Task: estimate the HSE06 result for Hf0.75Zr0.25O2:Mg (Pca2₁, 3.12% cation-site substitution, 1.56% of O sites vacant for charge balance) (0 GPa, Hf23Zr8MgO63 quasirandom supercell, single configuration).
Answer: mean static relative permittivity at constant strain 21.6, static dielectric tensor component ε11 at fixed strain, with 1 along the long axis a 18.8, κ along b (static, fixed strain) 22.9 and εcc(0) at fixed strain, c being the polar axis 23.0